Compound & Space group & System & Method & Remark & Result \\
\hline
amorphous SiO2 surface bearing 4.1 OH groups per nm² & - & reaction O-H* + RuCpEt(CO)2 → O-RuEt(CO)2* + CpH (RuCpEt(CO)2 = dicarbonyl(cyclopentadienyl)(ethyl)ruthenium), simulation cell cross-section 1.45 nm² & HSE06-D3(BJ)//r²SCAN+rVV10 & not checked against measurements; one patch of a glass that a learned potential made; the reference surface relaxed to a lower form; the slab has a lower form & reaction energy (from the separated reactants to the adsorbed products) 0.26 eV; reaction energy (from the separated reactants to the separated products) 1.00 eV; reaction energy (from the separated reactants to the separated products, with the surface annealed) 0.79 eV; desorption energy of the gaseous product 0.74 eV \\
restructured, fluorinated β-Ga2O3(010) surface bearing terminal and bridging fluorine, after uptake of 2.9 HF molecules per nm² & - & reaction HF(g) → HF(surface, split or whole), 1.37 nm^2 surface supercell & HSE06//r²SCAN+rVV10 & not checked against measurements; a rebuilt layer, which a real surface needn't reach & mean reaction energy (from zero up to this coverage) -0.84 eV; mean reaction energy (from 1.5 per nm² up to this coverage) -0.97 eV \\
H–Ge(100)-2×1 (two H per dimer, one on each Ge) & - & ordered monolayer of the alkyne C8H6 (Ge-H* + R-C≡CH → Ge-CH=CHR*, R = phenyl), 2-molecule cell, 3.13 molecules/nm² & r²SCAN+rVV10 on rev-vdW-DF2 geometries & this kind of calculation missed its lab check; such changes were mostly too negative & change in work function on coating (the step in the vacuum level, with no band bending) -0.79 eV \\
4H-SiC(000-1), otherwise H-terminated & - & reaction NH2* → NH2(g) (desorption of a radical) at a surface C atom, H on an adjacent C, 0.98 nm² surface cell & RPBE//r²SCAN+rVV10 & not checked against measurements & desorption energy 2.97 eV \\
amorphous InGaZnO4 of low density (5.53 g/cm³) & - & Zn atom (bonded to 4 O; 3.32 Å from the defect) at an O vacancy holding one H (charge +1; as H on metal; the missing O was bonded to 1 Ga and 2 Zn; nearest metals Zn at 2.1 Å, Ga at 2.2 Å, Zn at 2.5 Å, Zn at 3.3 Å and Ga at 3.8 Å) & r²SCAN & such values missed their lab check; a learned potential made the glass; includes a lasting rearrangement of the glass & quadrupole coupling C_Q of ⁶⁷Zn 28.6 MHz; field-gradient asymmetry η 0.80 \\
CO on the Si/Ti-terminated C54 TiSi2(131) surface (a < b < c setting) & - & - & optB88-vdW//rev-vdW-DF2 & the same calculation in rev-vdW-DF2 missed its lab check on binding energies & harmonic free energy of adsorption at 10 Pa (200 °C) -0.59 eV; harmonic free energy of adsorption at 10 Pa (300 °C) -0.35 eV; harmonic free energy of adsorption at 10 Pa (400 °C) -0.10 eV \\
tantalum disilicide & P6222 & Cl at an interstitial site & RPBE + defect scattering theory & not checked against measurements; a host atom left its site as it relaxed; another form has nearly the same energy & residual resistivity in the dilute limit (averaged over directions) 58.1 μΩ cm per at.% \\
the reaction cyclo[CCCH(O)CHCH]* → CHCHCCCHO* on Mo(321) & - & - & optB88-vdW//rev-vdW-DF2 & not checked against measurements & reaction energy (each species adsorbed separately) -0.40 eV \\
ZrO2 with the tetragonal P42/nmc structure & - & in-plane lattice fixed to the polar phase's (101) plane at -3% biaxial strain, most stable orientation of this phase & r²SCAN+rVV10 & not checked against measurements & shortest edge of the pseudocubic cell 4.909 Å; middle edge of the pseudocubic cell 5.118 Å; longest edge of the pseudocubic cell 5.226 Å \\
perovskite-type SrTiO3/SrHfO3 superlattice with (111) interfaces & - & 1/3 cation-layer stacking, stress-free P21/c structure, apc ≤ bpc ≤ cpc, monodomain, fixed strain, T = 0 K & r²SCAN+rVV10 with PBEsol's Born charges and ε∞ & not checked against measurements; omits the quantum motion that keeps real SrTiO3 non-polar & mean static permittivity 40.1; static permittivity normal to the layers 35.9; static permittivity along a 40.1; static permittivity along b 40.0; static permittivity along c 40.0 \\
amorphous mixed oxide of indium, gallium and zinc in the atomic proportions 2:3:1 & - & Zn atom (bonded to 3 O; to 4 O without the defect; 2.53 Å from the defect) at an O vacancy holding one H (charge -1; as H on metal; the missing O was bonded to 2 In, 1 Ga and 1 Zn; nearest metals In at 1.5 Å, In at 1.8 Å, In at 2.6 Å, In at 2.8 Å and Ga at 3.4 Å) & LAK on r²SCAN geometries & such values missed their lab check; a learned potential made the glass; metals trap two of the electrons, and in HSE06 such forms are almost never as stable as charge +1 & quadrupole coupling C_Q of ⁶⁷Zn 51.0 MHz \\
N on O's site in a stack of amorphous Al2O3 between TaN(001) electrodes with 4.8 more O per nm² & - & 2.1 Å from the electrode's outer plane at interface 1, at a site bonded to 2 Al + 1 Ta, 8.0×10¹³ per cm² & r²SCAN & one site in one model; not checked against measurements & formation energy at the electrode's Fermi level (against N2 molecules and O2 molecules) 3.19 eV \\
CH4/Co(0001) adsorption system & - & - & rev-vdW-DF2 & this method missed its lab check on binding energies & harmonic free energy of adsorption at 10 Pa (200 °C) 0.67 eV; harmonic free energy of adsorption at 10 Pa (300 °C) 0.82 eV; harmonic free energy of adsorption at 10 Pa (400 °C) 0.97 eV \\
AlN(10-10), with one F on each top Al and one H on each top N, after adsorbing 1.1 HF per nm² & - & removal of one surface atom as NH3(g), 0.93 nm² cell & r²SCAN+rVV10 & not checked against measurements; an upper bound & removal energy (at the easiest site found, with any ligands taken from the surface) 2.46 eV \\
otherwise hydrogen-terminated Si(001) 2x1 surface & - & reaction SiCl3* + H* → SiCl2* + HCl(g) (elimination from an adsorbed fragment; the group's Cl leaves with the other site's H) at neighbouring atoms of two dimers in one row (Si-SiCl3 and Si-H), periodic surface cell, 2.36 nm² & transition-state theory on r²SCAN+rVV10 & not checked against measurements; a lower path may exist; the products lie above the transition state & log10 of the rate constant of crossing the barrier in s⁻¹ (400 °C) -9.7; log10 of the rate constant of crossing the barrier in s⁻¹ (600 °C) -4.1; log10 of the rate constant of crossing the barrier in s⁻¹ (800 °C) -0.7; log10 of the rate constant of crossing the barrier in s⁻¹ (1000 °C) 1.7 \\
the gas-phase silylation SiH2Cl2 + SiH4 → SiH3SiH2Cl + HCl & - & - & PBE0-D3(BJ)//ωB97X-D3(BJ) & not checked against measurements & reaction enthalpy at 298 K 86.7 kJ/mol \\
plasma-free ALD of Ru metal on Ru(0001) by successive pulses of Ru(CH2CHCHCH2)(CO)3, O2 and NH3 & - & doses: 10 Pa for 2 s then 100 Pa for 10 s then 100 Pa for 10 s, with 5 s purges & a mean-field microkinetic model on r²SCAN+rVV10//rev-vdW-DF2 (worse than guessing on published processes) & this model missed its lab check; the precursor already loosens a ligand as it lands; the model has no sink for the precursor's carbon, so any that stays limits growth; self-limited growth & net Ru growth per cycle (200 °C) 3.7 atoms/nm²; net Ru growth per cycle (300 °C) 4.0 atoms/nm²; net Ru growth per cycle (400 °C) 4.2 atoms/nm² \\
amorphous In-Ga-Zn oxide (In:Ga:Zn = 4:2:3) & - & O atom (bonded to 3 In and 1 Ga; 3.85 Å from the defect) at an O vacancy holding two H (charge +2; as one H on metal and a hydroxyl; the missing O was bonded to 2 In and 2 Ga; nearest metals Ga at 1.8 Å, Ga at 2.2 Å, In at 2.4 Å, In at 2.5 Å and Zn at 3.5 Å) & LAK on r²SCAN geometries & such values missed their lab check; a learned potential made the glass & quadrupole coupling C_Q of ¹⁷O 1.20 MHz \\
aqueous reaction H2O + [P(O)2(OH)(OP(O)(OH)2)]⁻ → H3PO4 + [P(O)2(OH)2]⁻ & - & in pure water, 1 M undissociated molecules, continuum solvation only & PBE0-D3(BJ)/SMD//B3LYP-D4 & checked against only a few measurements & Gibbs energy of reaction at 25 °C 3.3 kJ/mol \\
interstitial B at the (011) twin boundary in MnP-type NiSi & - & one solute atom per 0.66 nm² & r²SCAN & not checked against measurements & Rice-Wang change in the work of separation per solute atom (negative if embrittling) (solute at its most stable site on either fracture surface) -0.94 eV; change in the work of separation per area (solute at its most stable site on either fracture surface) -0.23 J/m²; free-surface segregation energy from an interstitial site in bulk NiSi (negative if bound) (solute at its most stable site on either fracture surface) -1.44 eV \\
CHNC(CH3)NC* + O* → CNC(CH3)NC* + OH* on Ni(111) & - & - & rev-vdW-DF2 & this method missed its lab check & activation barrier from the separately adsorbed reactants 1.06 eV \\
single Ru adatom on the Cu(100) surface whose outermost layer is one-quarter Al & - & - & r²SCAN+rVV10 & this method missed its lab check on metal adatoms; the added element's arrangement is assumed & adsorption energy from the free atom (negative if bound) -4.222 eV \\
W-site Al at the symmetric tilt grain boundary with (112) boundary plane and [1-10] tilt axis in C11b WSi2 & - & replacing the least crowded tungsten atom, one solute atom for every 0.82 nm² & r²SCAN & not checked against measurements & segregation energy from a substitutional site in bulk WSi2 (negative if bound) -1.60 eV \\
zinc oxide & - & complex formed by a substitutional Cu impurity at the Zn site and an O vacancy defect, charge +2, spin 1/2, about Cs symmetry, nucleus: Zn with 4 O at 1.96 to 2.02 Å, 3.09 Å from the atom with the most spin, mean of 2 alike & PBEsol on HSE06 geometries & - & quadrupole coupling eQVzz/h of ⁶⁷Zn 6.47 MHz; net spin on the atom (in its Voronoi cell) 0.004 electrons \\
amorphous In-Ga-O with In:Ga = 3:1 & - & In atom (bonded to 5 O at 2.04 to 2.22 Å), melt-quench model no. 1, without defects & r²SCAN & such values missed their lab check, which had only other elements; a learned potential made the glass & quadrupole coupling C_Q of ¹¹⁵In -203 MHz; field-gradient asymmetry η 0.60 \\
gas-phase dissociative ionization e⁻ + TaEtCl2 → TaCl2 + C2H5⁺ + 2 e⁻ & - & - & ωB97M-V//ωB97X-D3(BJ) & not checked against measurements; a ground state's spin is unsure & thermochemical threshold energy at 0 K 10.91 eV \\
AlCTa2 MAX phase & P63/mmc & relaxed using the r2SCAN functional & PBEsol + Boltzmann transport with a constant mean free path & the same calculation in r2SCAN missed its lab check; so anisotropic that a polycrystal's value can lie far from the mean & apparent carrier density from the size of the mean Hall coefficient at 295 K 2.29 ×10²² cm⁻³; Hall mobility at 295 K per nm of mean free path 2.03 cm²/(V s) \\
CsCl-type IrAl(110)/3.2 O atoms per nm²/CsCl-type IrAl(110) junction & - & from bottom to top, no twist between close-packed directions & r²SCAN & an idealized interface & mean Bader charge of the interlayer's O atoms -1.65 e; shortest O-Al distance 1.87 Å; shortest O-Ir distance 2.06 Å \\
Al2O3/GaN(0001) interface & - & O atom (bonded to 3 Al at 1.73 to 1.84 Å; 1.4 Å from the defect's centre; 3.6 Å into the amorphous Al2O3 from the interface at the Ga face (0001) of GaN) at an O vacancy (charge +2; 2.7 Å into the amorphous Al2O3 from the interface at the Ga face (0001) of GaN) in a stack & r²SCAN ΔSCF on HSE06 geometries & atoms' shifts narrowly missed their lab check; one small model of the interface; the glass has partly ordered; includes a wider rearrangement of the stack; atoms move off their sites & core-level O 1s binding-energy shift (relative to the mean line inside the amorphous Al2O3 without the defect) 0.78 eV \\
Y (single atom) / free-standing pristine 1L GaS & - & - & HSE06+rVV10 on r²SCAN+rVV10 geometries & the same calculation in r2SCAN+rVV10 missed its lab check & energy relative to the free atom (at the transition state for passing through) -1.09 eV \\
gallium phosphide & - & Li at an interstitial site, at the global minimum of its migration energy profile & HSE & not checked against measurements & isotropic principal value of the elastic dipole (positive if it expands the crystal) (charge +1, Fermi level at the valence band top) 4.6 eV \\
gaseous chlorodimethylaluminium (AlMe2Cl) & - & Al atom (bonded to 2 C and Cl), in the isolated-molecule limit & r²SCAN ΔSCF on r²SCAN+rVV10 geometries & its lab check passed, but lacked some of these elements; its calibration, in a metal, may not carry over & core-level Al 2p3/2 binding energy (from the vacuum level, calibrated to one measured line) 80.45 eV \\